Calculations on W on Ga's site with added H near the interface of amorphous SiO₂ on amorphous InGaZnO₄ (model 2) (a-InGaZnO₄ side of interface 1, d = 2.5 Å) with HSE06 (remark: one site in one model; one charge is only metastable; the glass itself may hold the carrier; the passivant doesn't stay bonded at the defect; includes a wider rearrangement of the stack; its depth differs with its charge; this method missed its lab check) yield a thermodynamic transition level ε(+1/0) relative to the valence band maximum of amorphous InGaZnO₄ of 3.43 eV.
Calculations on O-deficient site (V_O) with added N close to the a-Al₂O₃/a-InGaZnO₄ interface (a-InGaZnO₄ side of interface 1, d = 0.2 Å) with HISS (remark: one site in one model; a metastable level in HSE06; the glass itself may hold the carrier; includes a wider rearrangement of the stack; the same calculation in HSE06 missed its lab check) yield a thermodynamic transition level ε(+2/+1) relative to the valence band maximum of amorphous InGaZnO₄ of 3.40 eV.